First-principles data

[r2SCAN] AgZn2WO6 (space group C2/m): compression modulus = 127 GPa
[r2SCAN] aluminum sulfide (space group R-3c, No. 167): compression modulus = 106 GPa
[r2SCAN] Co4Sc3Ti (space group P4/mmm, No. 123): compression modulus = 114 GPa
[r2SCAN] F4SbTl (space group P21/c, No. 14): compression modulus = 20 GPa
[r2SCAN] B12BrCs3H12 (space group R-3m, No. 166): compression modulus = 15 GPa
[r²SCAN+U] C6Ca3FeMg2O18 (space group P-1, No. 2): compression modulus = 99 GPa
[r²SCAN+rVV10] Ba7Bi2O2Sn (space group I4/mmm, No. 139): compression modulus = 38 GPa
[r2SCAN] F5Pu2 (space group C2/c, No. 15): compression modulus = 91 GPa